formula	space group	system	method	remark	isotropic ⁷³Ge hyperfine constant [MHz]	anisotropic ⁷³Ge hyperfine coupling constant b (A∥ = a + 2b) [MHz]
diamond-cubic Ge	Fd-3m	vanadium (V, which isn't a vacancy) on Ge's site, at the measured lattice, charge -1, spin 1, about Td symmetry, nucleus: Ge with 4 Ge at 2.44 to 2.45 Å, 6.19 Å from the atom with the most spin, mean of 12 alike	PBEsol on HSE06 geometries	the isotropic part lacks core polarization	0.70	0.07